* isolated neutral Ru–Tl atom pair, lowest state found, referenced to the free atoms: scalar-relativistic Hartree-Fock (remark: not checked against measurements; lacks spin-orbit coupling, which matters here) interaction energy at a separation of 1.8 Å 12.23 eV, interaction energy at a separation of 2 Å 5.373 eV, interaction energy at a separation of 2.2 Å 2.266 eV, interaction energy at a separation of 2.4 Å 0.764 eV
* amorphous HfO<sub>2</sub> surface bearing 6.7 OH groups per nm², full inhibitor layer of butylamine (bound by BuNH2 + OH* → C4H10N* + H2O), supercell area 1.19 nm², surface density 4.2 molecules per nm²: r2SCAN+rVV10 (remark: one patch of a glass that a learned potential made; the full layer is unfavourable at 200 °C and 100 Pa) maximum gap diameter in the layer after loss of its most weakly bound molecule 3.1 angstrom, θ<sub>vdW</sub> 0.94, largest opening diameter 1.4 angstrom, mean molecular height above the surface, measured to the topmost atom 4.2 angstrom
* HfCl<sub>4</sub>···SiF<sub>2</sub> reactant complex on the gas-phase insertion pathway to Hf(SiClF<sub>2</sub>)Cl<sub>3</sub>, spin singlet: PW6B95-D3(BJ)//ωB97X-D3(BJ) (remark: not checked against measurements) 298 K enthalpy referenced to the isolated reactants -39.1 kJ/mol
* isolated neutral Rb–Mo atom pair, for the lowest state found, signed by the polarity of the molybdenum end: scalar-relativistic r2SCAN μ(R = 0.3 Å) -1.62 D, μ(R = 0.4 Å) 4.01 D, μ(R = 0.45 Å) -0.06 D, μ(R = 0.5 Å) -0.46 D, μ(R = 0.6 Å) -1.27 D, μ(R = 0.7 Å) -1.52 D
* substitutional Al on the Hf site with a paired O vacancy at the 180° domain boundary on the (010) plane in polar Pca2₁ HfO<sub>2</sub>, unreversed tetragonal mode, in-register polar layers, q = +1, pair at nonpolar parent positions (0, 0, 0) and (-0.25, -0.25, 0.25), O site (CN = 3), A<sub>DW</sub> = 53 Å² per pair: HSE06 on r2SCAN+rVV10 geometries (remark: not checked against measurements; the wall slides freely from some places; the wall is held partway through a step, so it depends on the defects' spacing; uncorrected for its images' field, which can attract the wall) energy of attraction between the defect and the domain wall (negative if they repel) 1.059 eV
* methylated amorphous SiO2 (a model of SiOCH), with 2.8 Si-CH3 and 1.4 OH per nm², reaction C3H9Si* + H2 → C3H10Si + H* at a full inhibitor layer of (dimethylamino)trimethylsilane (bound by SiMe3(NMe2) + H* → SiC3H9* + C2H7N; 0.7 per nm²), 1.45 nm² cell, gas at 10 Pa: transition-state theory on optB88-vdW//r2SCAN+rVV10 (remark: r2SCAN+rVV10 missed its lab check on layers' densities and losses; one patch of a glass that a learned potential made; the slab may have a lower form) Arrhenius E<sub>a</sub> of the reaction from the adsorbed state at 250 °C 2.56 eV, log10 k<sub>fwd</sub> (k<sub>fwd</sub> in s⁻¹, adsorbed reactant) at 250 °C -15.8, log10 of the back-reaction rate constant in s⁻¹ at 250 °C -3.1, −k<sub>B</sub> d ln k<sub>des</sub>/d(1/T) of the gaseous product at 250 °C 0.52 eV, log10 of the rate coefficient for desorption of the gaseous product in s⁻¹ at 250 °C 10.7, lg of the reactive collision probability at the surface at 250 °C -27.4
* Sn-substituted Pbca ZrO<sub>2</sub> (antipolar orthorhombic), Sn/(all cations) = 3.12%, fully relaxed, single Zr<sub>31</sub>SnO<sub>64</sub> SQS: DFT-LDA (remark: not checked against measurements) relative energy with respect to the ferroelectric Pca2_1 phase -12.9 meV per formula unit
* pristine W(110), reaction C5H14NSi* + H2O → SiMe3(NMe2) + OH* at a full inhibitor layer of (dimethylamino)trimethylsilane (bound by SiMe3(NMe2) → SiC5H14N* + ½ H2; 2.0 per nm²), 1.48 nm² surface unit cell: r2SCAN+rVV10 zero-point correction to the activation energy measured from the separated reactants -0.01 eV
* AlH(CH<sub>3</sub>)<sub>2</sub>Br(ads) → AlH(CH<sub>3</sub>)Br(ads) + CH<sub>3</sub>(ads) on mixed-terminated (Al/Sc) Al<sub>3</sub>Sc(111): rev-vdW-DF2 (remark: this method puts whole depositions too far uphill) reaction energy at infinite separation of the adsorbed species -0.02 eV
* diamond cubic Si [Fd-3m], interstitial C next to interstitial F, charge -1, Cs symmetry, local vibrational mode: the 3rd highest of 3 found about its light atoms, mainly a stretch of Si-F: PBEsol at r2SCAN's lattice (remark: further local modes may be missing) harmonic frequency calculated in the 64-atom host supercell with one k-point 656 cm-1
* Si-covered NiSi(111) surface with Ni/Si termination (atomic Si adlayer), 1.16 nm² surface supercell: rev-vdW-DF2 (remark: not checked against measurements) E<sub>f</sub> per adsorbate at 0.9 nm⁻² (average, referenced to SiH<sub>4</sub>(g) and H<sub>2</sub>(g)) -0.69 eV, E<sub>f</sub> per adsorbate at 2.6 nm⁻² (average, referenced to SiH<sub>4</sub>(g) and H<sub>2</sub>(g)) -0.68 eV, E<sub>f</sub> per adsorbate at 13.0 nm⁻² (average, referenced to SiH<sub>4</sub>(g) and H<sub>2</sub>(g)) -0.24 eV
* gas-phase dissociative electron attachment e⁻ + TaEtCl3 → TaCl3 + C2H5⁻: ωB97M-V//ωB97X-D3(BJ) (remark: not checked against measurements; a ground state's spin is unsure; spin-contaminated) thermochemical threshold at 0 K 2.89 eV
* amorphous indium zinc oxide with an atomic In:Zn ratio of 1:3, O atom (bonded to 1 In and 4 Zn at 2.04 to 2.45 Å), pristine, quenched model 2: LAK on r2SCAN geometries (remark: such values missed their lab check; a learned potential made the glass) oxygen-17 quadrupolar coupling C_Q -2.84 MHz
* low-density amorphous InGaZnO<sub>4</sub> (5.53 g/cm³), In atom (neighbours O at 2.07, 2.07, 2.15, 2.16 and 2.29 Å; nearest metal Ga at 2.91 Å; 2.43 Å from the defect) at an O vacancy (charge +1; the missing O was bonded to 3 In; nearest metals In at 2.1 Å, In at 2.3 Å, In at 2.4 Å, Ga at 3.6 Å and Zn at 3.7 Å): LAK on r2SCAN geometries (remark: a learned potential made the glass; this form is never the stable one in HSE06) s-orbital spin population in the atom's PAW sphere 0.004 electrons, α minus β p-electron population in the atom's PAW sphere 0.001 electrons, l = 2 spin population in the atom's PAW augmentation sphere 0.002 electrons
* 4H-SiC [P63mc], Ir on C's site, 4H polytype, quasi-cubic (k) C site, charge +1, no free-carrier scattering, 1e20 defects/cm³: PBEsol (partly with r2SCAN force constants) + T-matrix and Boltzmann transport (remark: the same calculation in r2SCAN missed its lab check on dopants that give free carriers; the defect's scattering is probably a little low; from a small supercell, whose images affect the defect strongly) κ<sub>L</sub> (⊥ c, 300 K) 133 W/(m K), lattice contribution to the thermal conductivity in the c direction at room temperature 117 W/(m K)
* unsupported MgO(210) film (NaCl structure, Fm-3m, 14 cation layers), pristine surface: r2SCAN+rVV10 (remark: not checked against measurements) mean bond length of surface oxygen with 4 cation neighbours 2.06 angstrom, average Bader charge of surface O_4c -1.66 e, mean bond length of surface oxygen with 5 cation neighbours 2.04 angstrom, average Bader charge of surface O_5c -1.66 e
* bare Mo(110), MoCl5 adsorbed on a full inhibitor layer of butyl(dimethylamino)dimethylsilane (bound by SiMe2(nBu)(NMe2) → SiC8H20N* + ½ H2; 2.0 per nm²), less one molecule per cell,, 1.54 nm² cell, gas at 10 Pa: transition-state theory on r2SCAN+rVV10 (remark: not checked against measurements; with estimated vibrations) log10 of the equilibrium fractional coverage of the molecular (non-dissociated) precursor state at 400 °C, ignoring its reactions 0.0
* gaseous Al2Cl6: PBE0-D3(BJ) electric dipole moment 0.01 D, HOMO energy, E<sub>HOMO</sub> -9.46 eV, calculated H-L gap 8.26 eV, E<sub>ZPE</sub> 28.9 kJ/mol, standard molar entropy at 298 K 458 J/(mol K), harmonic ν̃ of the most intense IR band 485 cm-1
* the gas-phase ion-pair formation e⁻ + CF3CH2OH → CF3CH2⁺ (rearranged) + OH⁻ + e⁻, parent molecule: 2,2,2-trifluoroethanol: B2GP-PLYP-D3(BJ)//ωB97X-D3(BJ) (remark: not checked against measurements) thermochemical threshold at 0 K 11.17 eV
* conversion of the adsorbates Al(N(CH<sub>3</sub>)<sub>2</sub>)2 and CuCl into the adsorbates Al(N(CH<sub>3</sub>)<sub>2</sub>)2Cl and Cu on θ-CuAl<sub>2</sub>(001) terminated by aluminum: harmonic transition-state theory on rev-vdW-DF2 (remark: this method missed its lab check on barriers; the barrier may be too low, as DFT didn't follow the whole path) log10 of the forward reaction rate per site in s⁻¹ at unit coverages and 200 °C 7.4, log10 of the forward reaction rate per site in s⁻¹ at unit coverages and 300 °C 8.5, log10 of the forward reaction rate per site in s⁻¹ at unit coverages and 400 °C 9.3
* ZnF<sub>2</sub> (110) surface, top Zn atom (originally bonded to 5 F) carrying 1 HCOO (the surface has 1 F fewer), surface unit cell of 1.65 nm²: r2SCAN+rVV10 q<sub>Bader</sub>(Zn) 1.51 e, total net charge on the ligands (Bader) -0.69 e, outward movement of the Zn atom 0.15 angstrom, shortest Zn–surface bond length 2.04 angstrom, remaining back-bond count of the Zn atom to the surface 5
* AlN, defect pair of a N vacancy defect and an interstitial H atom, charge -1, spin 1/2, about C1 symmetry, nucleus: N with 4 Al at 1.87 to 1.92 Å, 4.8 Å from the atom with the most spin: r2SCAN on HSE06 geometries ¹⁴N nuclear quadrupole coupling constant -0.14 MHz, net unpaired spin inside the atomic Voronoi polyhedron 0.050 electrons
* non-crystalline In–Ga–Zn oxide with [In]:[Ga]:[Zn] = 2:1:1, Zn atom (bonded to 4 O; 3.68 Å from the defect) at an O vacancy holding two H (charge +2; as one H on metal and a hydroxyl; the missing O was bonded to 4 In; nearest metals In at 2.0 Å, In at 2.3 Å, In at 2.4 Å, In at 2.7 Å and In at 3.6 Å): DFT (r2SCAN) (remark: such values missed their lab check; a learned potential made the glass) ⁶⁷Zn quadrupolar coupling constant C_Q -15.0 MHz, quadrupole asymmetry parameter η 0.83
* high-pressure monoclinic NbS<sub>3</sub>, r2SCAN-relaxed structure, b < a < c: PBEsol + Boltzmann transport with a constant mean free path (remark: not checked against measurements; without dispersion, so weakly bound layers or chains may lie too far apart) three-axis-averaged transverse orbital Δρ/ρ(0) at Bℓ = 100 T nm (ℓ the mean free path) 2.7 %, three-axis-averaged transverse orbital Δρ/ρ(0) at Bℓ = 1000 T nm (ℓ the mean free path) 150 %, longitudinal orbital MR ratio [ρ(B) − ρ(0)]/ρ(0) at Bℓ = 100 T nm, three-axis mean 1.6 %, longitudinal orbital MR ratio [ρ(B) − ρ(0)]/ρ(0) at Bℓ = 1000 T nm, three-axis mean 40 %